Calculations on M'-YTaO4 in P2/c (-1.5% biaxial strain in the (010) plane, other dimensions held) with DFT-PBEsol yield a static dielectric constant of 15.4. With DFT-r2SCAN, we obtain for Y2S3 in R-3, no. 148 (fixed Sc2S3 cell) a static dielectric constant of 13.1. Calculations on Mg2CdZnTe4 in P-42m, no. 111 with DFT-PBEsol yield a static dielectric constant of 9.6. Calculations on RbTlGe2Cl6 in R3, no. 146 with DFT-PBEsol yield a static dielectric constant of 17.4.